Sc2C (space group P-3m1) | rVV10 | mean atomic volume 18.0 Å³/atom
InY2Ag (space group P4/mmm) | r2SCAN | mass density 6.589 g/cm3 | average distance from each atom to its closest neighbor 3.175 Å | unit-cell parameter a 3.635 Å | c 7.638 Å | mean distance between the indium site and the 14 closest atoms 3.447 Å